Calculated properties

Compound  Space group  System  Method  Remark  Result
amorphous Si3N4 with 4.3 NH2 and 4.3 NH per nm²  -  etch step (*N)3Si(OH) + H2O(g) + H2O(g) → (*N)2Si(OH)2 + *NH + H2O(g) (H2O breaking the Si-N back bond, with a second H2O as the proton's relay), at the Si that starts bonded to O at 1.65, N at 1.73, N at 1.78 and N at 1.79 Å, whose 1.78 Å bond breaks, 1.16 nm² cell  HSE06-D3(BJ)//r2SCAN+rVV10  r2SCAN+rVV10 missed its lab check on barriers; a higher saddle may lie on the way; its edge-sharing tetrahedra may be unusually reactive; one patch of a glass that a learned potential made; one site of one small amorphous model; the surface is metastable, as it has a lower form  E_act (adsorbed reactants → TS) 1.77 eV; ΔE‡ measured from the separated reactants 0.34 eV; reverse activation barrier with respect to the adsorbed final state 0.92 eV
wurtzite AlN  -  Er-on-Al substitution, neutral  r2SCAN + T-matrix  not checked against measurements  lowest resonant phonon-scattering frequency, sharp or broad, from the scattering phase shifts 2.9 THz
amorphous GeSe2  -  one Kr atom, at one cell's bottleneck, in a ring of 10 Ge and 10 Se atoms, centred 2.55 Å from the nearest atom of the undisturbed glass, closest contact Kr to Se 3.10 Å  rev-vdW-DF2 on r2SCAN+rVV10 geometries  not checked against measurements; a learned potential made the glass  gas permeation barrier, taken as the maximum insertion energy along the easiest path through the glass with respect to the free gas 0.51 eV; diffusion barrier (highest point on the lowest-barrier path through the glass, relative to the lowest-energy site) 0.70 eV
α-cristobalite SiO2(101) slab with single (Q3) silanols at a coverage of 4.9 nm⁻²  -  Cl atom (in C6H18ClInSbSi2; bonded to In; accepting an H bond from O) of the adsorbed product of the step O-InCl2* + Sb(SiMe3)3 → O-InCl(Sb(SiMe3)2)* + SiMe3Cl (earlier: InCl3 monomer binds at O-H and loses Cl as HCl), coverage 0.61 per nm²  HSE06 ΔSCF on r2SCAN+rVV10 geometries  not checked against measurements; the product may have lower forms; less sure, as electrons probably drifted into a level that the hole pulls down  Cl 2p3/2 core-level shift (CLS) from the line of Cl bound to In in gas-phase InCl3 -1.55 eV
amorphous In-Ga oxide (In:Ga = 3:1)  -  O atom (bonded to 4 In at 2.17 to 2.53 Å), defect-free, quenched sample 6  DFT (r2SCAN)  such values missed their lab check; a learned potential made the glass  C_Q (e²qQ/h) of ¹⁷O 3.39 MHz; quadrupole asymmetry parameter η 0.62
half a monolayer of O in threefold-hollow sites on Mo(110), 2×1  -  band of the S-H stretch of SH bonded to three Mo (one mode per cell) at the reacting site after the step H2S → SH* + H* (H2S dissociates at a bond to H), 1.1 nm² cell  rev-vdW-DF2  such values missed their lab check in r2SCAN+rVV10; the product may have lower forms  harmonic frequency 2380 1/cm
bulk GaP (F-43m) in which 1.56% of the phosphorus sites are occupied by silicon (impurity density 3.9×10²⁰ cm⁻³)  -  periodic array of neutral dopants, at the undoped r2SCAN lattice, no spin-orbit coupling  LAK on r2SCAN geometries  not checked against measurements  distance of EF below the VB edge (undoped host, equal number of holes, jellium countercharge) 0.131 eV
θ-Al2O3  -  Si-on-Al substitution adjacent to a H interstitial defect, charge +1, spin 1/2, on the Al site with 4 O at a mean 1.77 Å, about C1 symmetry  r2SCAN on HSE06 geometries  this charge is never the stable one  total aluminum spin population 0.05 electrons; total hydrogen spin population 0.47 electrons; total oxygen spin population 0.43 electrons; total silicon spin population 0.05 electrons
amorphous indium gallium zinc oxide with an atomic ratio of In:Ga:Zn = 5:1:6  -  In atom (neighbours O at 2.05, 2.05 and 2.14 Å; nearest metal Zn at 3.34 Å; 1.96 Å from the defect) with the most spin in its sphere at an O vacancy with one H 2.7 Å away (charge 0; as H on metal; the missing O was bonded to 2 In and 2 Zn; the metals nearest to the vacant site are In at 2.0 Å, Zn at 2.0 Å, In at 2.2 Å, Zn at 2.7 Å and Ga at 3.6 Å)  HSE06 on r2SCAN geometries  a learned potential made the glass; this form is never the stable one in HSE06  s-orbital spin population in the atom's PAW sphere 0.172 electrons; p-orbital spin population in the atom's PAW sphere 0.115 electrons; d-orbital spin population in the atom's PAW sphere 0.000 electrons
Ag(111) (clean surface)  -  ordered monolayer of the carboxylic acid C13H10O2 (R-COOH → RCOO* + ½ H2, R = biphenyl-4-yl)  BEEF-vdW on rev-vdW-DF2 geometries  this kind of calculation missed its lab check  packing density with the lowest energy per molecule among 3.47, 3.97 and 4.63 4.63 molecules/nm²
bare, unpassivated (100) TiN  -  surface N atom (bonded to 5 Ti, and to Zn of the adsorbate; level with the adsorbate-free surface's top heavy atom) beside intact adsorbed ZnMe2, coverage 0.86 per nm²  r2SCAN on r2SCAN+rVV10 geometries  -  ground-state partial charge on N from Bader analysis -1.79 e; final-state Bader charge of N, including the core-hole charge -1.50 e
SiH2(OCH3)2 + AlH3 → SiH3OCH3 + AlH2(CH3O) (gas-phase ligand exchange)  -  -  transition-state theory with Eckart tunneling on ωB97M-V//ωB97X-D3(BJ)  not checked against measurements; overstated, as the saddle lies below the reactants  log10 of the reaction efficiency k/k_coll at 100 °C in the high-pressure limit 0.0; log10 of the reaction efficiency k/k_coll at 200 °C in the high-pressure limit -0.2; log10 of the reaction efficiency k/k_coll at 300 °C in the high-pressure limit -0.7; log10 of the reaction efficiency k/k_coll at 400 °C in the high-pressure limit -1.2
h-BN  -  N-on-B antisite defect, at the measured lattice, charge -1, spin 1/2, about Cs symmetry, nucleus: B with 3 N at 1.44 to 1.46 Å, 4.45 Å from the atom with the most spin, mean of 2 alike  DD-PBE0 on HSE06 geometries  a lower, rearranged state exists  ¹¹B Fermi contact term A_iso 1.62 MHz; dipolar hyperfine coupling T of ¹¹B (A∥ = a_iso + 2T) 0.38 MHz; ¹¹B quadrupolar coupling constant CQ 3.67 MHz; Voronoi spin population of the atom 0.001 electrons
HfZrO4  Pc  Ta on Hf's site, net spin 0 μB at charge -3 and 1 μB at charge -4  HISS  such values missed their lab check  structural relaxation energy of the q = -3 state from the atomic positions of the q = -4 state 1.26 eV; S (q = -3, from the q = -4 geometry) 59; effective phonon energy ħΩ in charge state -3, along the -3/-4 configuration coordinate 18 meV; structural relaxation energy of the q = -4 state from the atomic positions of the q = -3 state 0.87 eV; S (q = -4, from the q = -3 geometry) 46; effective phonon energy ħΩ in charge state -4, along the -3/-4 configuration coordinate 14 meV
rhombohedral LaAlO3  -  Ca-on-La substitution adjacent to a Hf-on-Al substitution, in its lowest form at each charge  hybrid DFT (HSE06)  rough, as the host's stress is far from linear; the supercell may bias an open shell's anisotropy; not checked against measurements  change in charged-state formation energy at EF = VBM, q = +1, hydrostatic ΔV/V = -1.5% 267 meV; change in charged-state formation energy at EF = VBM, q = +1, hydrostatic ΔV/V = +1.5% -256 meV; ΔE_form (+2% biaxial strain, (001) plane, q = +1, EF at VBM) -515 meV; formation energy at -1% strain under [100] uniaxial stress relative to the unstrained crystal, charge state +1, energetically most favourable orientation, Fermi level at the valence band maximum 133 meV; formation energy at +1% strain under [100] uniaxial stress relative to the unstrained crystal, charge state +1, energetically most favourable orientation, Fermi level at the valence band maximum -52 meV
Ir(111)-(2×2)-O (fcc hollow, 1/4 ML)  -  band of the C-C stretch of CH bonded to two C and Ru (mixed with the bend of CH bonded to two C and Ru; the higher in wavenumber of 2 such; 4 modes per cell) at the reacting site after the step RuCp2 → C10H9Ru* + H* (RuCp2 dissociates at a C-H bond of a ring), 1.0 nm² cell  DFT (PBEsol)  not checked against measurements; the product may have lower forms  out-of-plane IR intensity per cell 2.3 km/mol
MoSi2 growth on Si-terminated h-MoSi2(10-11) by thermal ALD with sequential Mo(CO)6 and Si3H8 pulses  -  doses: 10 Pa for 2 s then 100 Pa for 10 s, with 5 s purges  a mean-field microkinetic model on rev-vdW-DF2 (worse than guessing on published processes)  this model missed its lab check; the model has no sink for the precursor's carbon, so any that stays limits growth; no growth of MoSi2; that may be false, as this functional puts deposition too far uphill  net Mo atom uptake per ALD cycle at 100 °C 0.00 atoms/nm²; net Si atom uptake per ALD cycle at 100 °C 0.00 atoms/nm²; net Mo atom uptake per ALD cycle at 200 °C 0.00 atoms/nm²; net Si atom uptake per ALD cycle at 200 °C 0.00 atoms/nm²; net Mo atom uptake per ALD cycle at 300 °C 0.00 atoms/nm²; net Si atom uptake per ALD cycle at 300 °C 0.00 atoms/nm²
Mo5Si3  I4/mcm  W5Si3-type structure, in shear on (110) along [1-11], other stresses relaxed  RPBE  -  true (Cauchy) shear stress when sheared by 21% 17.0 GPa; true (Cauchy) shear stress when sheared by 23.4% 17.4 GPa; true (Cauchy) shear stress when sheared by 24.5% 17.4 GPa; true (Cauchy) shear stress when sheared by 25.4% 17.2 GPa; true (Cauchy) shear stress when sheared by 26.2% 16.0 GPa
ruthenium (0001) bearing a complete H adlayer in the fcc positions  -  Al atom (bonded to 3 H and N, and to 3 Ru of the surface) of intact adsorbed AlH3(NMe3), coverage 0.99 per nm²  PBEsol ΔSCF on r2SCAN+rVV10 geometries  not checked against measurements  core-level Al 2p3/2 binding-energy shift (relative to Al bonded to 3 H and N in gaseous AlH3(NMe3), after adding the adsorbate-free surface's work function) -0.33 eV
Y/H co-substituted polar orthorhombic Hf0.5Zr0.5O2, Y at 6.25% of the cation sublattice and H at 3.12% of the anion sublattice  -  stress-free, one quasi-random Hf15Zr15Y2O62H2 cell, single domain, axis 1 the long one and 3 along the polarization as counted from fluorite  r2SCAN+rVV10  -  frozen-ion piezoelectric stress coefficient e33 0.60 C m⁻²; piezoelectric tensor component e33, internal-displacement contribution -2.04 C m⁻²; elastic constant C33 without internal-strain relaxation 426 GPa
gas-phase dissociation WF6(thf)⁺ (in loosely held pieces) → WF6⁺ + THF  -  thf: tetrahydrofuran  ωB97M-V//ωB97X-D3(BJ)  not checked against measurements  energy change on dissociation at 0 K 4.80 eV
aqueous oxidation of the Ge-Si bond of Ge(OH)-Si at a corner of a ten-atom cage cut from silicon and capped with H, as on a (111) face, with Si elsewhere (a cluster model of SiGe) by H2O2  -  3 further explicit waters, etchant at 1 mol/L, multistep oxidation  r2SCAN-D4/SMD//B3LYP-D4  this method missed its lab check; ωB97M-V's barriers for Ge and SiGe are far above those from measured etch rates  ΔG‡(25 °C, largest rise from reactants or any earlier minimum) 74.1 kJ/mol; log10 k (Eyring, per bond, k in s⁻¹, 25 °C, 1 M etchant) -0.2
ceria (CeO2)  -  Cd-on-Ce substitution  hybrid DFT (HSE06)  this charge state isn't settled  nearest-neighbor Cd-O distance (charge state +4) 1.98 angstrom; off-centre displacement of the Cd atom at charge +4 0.99 angstrom; nearest-neighbor Cd-O distance (charge state +3) 2.23 angstrom; off-centre displacement of the Cd atom at charge +3 0.48 angstrom; nearest-neighbor Cd-O distance (charge state +1) 2.20 angstrom; off-centre displacement of the Cd atom at charge +1 0.48 angstrom
monoclinic HfO2  P2_1/c  N-on-O substitution adjacent to a Nb-on-Hf substitution, charge +1, spin 1/2, on the O site with 3 Hf at a mean 2.08 Å, about C1 symmetry, nucleus: Nb with 6 O at 1.92 to 2.20 Å and 1 N at 2.01 Å, part of the defect, 2.01 Å from the atom with the most spin  hybrid DFT (HSE06)  not checked against measurements; this charge is never the stable one; the sign means little, as η is near 1  CQ(⁹³Nb) 52.7 MHz; η 0.90